We ran PBEsol on SrLaRu2Sn2 (space group P4mm) and found that its density of states within about 0.2 eV of the Fermi level is 0.822 states/eV per atom, its shear modulus (Hill average) is 29.08 GPa, its Young's modulus (Hill average) is 75.39 GPa, its elastic constant C11 is 132.6 GPa, its elastic constant C12 is 58.08 GPa and its elastic constant C13 is 31.92 GPa.
When Nb6MoW3 (space group Amm2) is calculated with r2SCAN, the density of states within about 0.2 eV of the Fermi level is 0.800 states/eV per atom.